Computed values

Calculations on monoclinic Ni2ZnB in C2/m (face: (3 1 0), rich: Zn) with DFT (r2SCAN) yield a surface energy of the lowest termination of (310) at the Zn-rich limit of 1.86 J/m². With DFT (r2SCAN), we obtain for ZrTi3 in P63/mmc a volume of 18.9 Å³/atom. Calculations on orthorhombic Cd4OS3(010) in Pmn21 with DFT (r2SCAN) yield a surface energy of 0.48 J/m2. With the RPA on formation and cohesion (on r²SCAN's orbitals), we obtain for monoclinic FeCo6 in C2/m a cohesive energy by the RPA of 4.23 eV per atom. Calculations on Hf3AlC2 MAX phase in P63/mmc with DFT (r2SCAN) yield a formation energy of -0.90 eV/atom. Calculations on orthorhombic La3Rh4P4(001) in Immm with DFT (r2SCAN) yield a surface energy of 1.23 J/m2. Calculations on Ce3Au6Sn5 in Pmmn with r²SCAN+rVV10 (remark: the magnetic order is undecided) yield a largest atomic moment of 1.06 μB, a magnetisation of 0.04 T, a size of the spin polarisation at Fermi level of 3 % and a lead of parallel spins over the best other order of -7 meV per magnetic atom. With r²SCAN0, we obtain for cubic MgSc2O4 in Fd-3m a calculated band gap of 6.91 eV. Calculations on CuHgSI in Pna21 with the study of doping limits (r²SCAN, against HSE06's band edges) yield a n-type doping limit below the conduction-band bottom of 0.84 eV and a p-type doping limit above the valence-band top of 0.23 eV. Calculations on Cu_i in orthorhombic calcium titanium trioxide in Pnma with r²SCAN, against HSE06's band edges yield a defect's deepest level, from the nearer band edge of 1.66 eV. Calculations on hexagonal Zr3Ta2Ga3(11-22) in P63/mcm with DFT (r2SCAN) yield a surface energy of 2.20 J/m2. Calculations on triclinic NaV3O7 in P1 with r²SCANh yield a volume of 12.5 Å³/atom.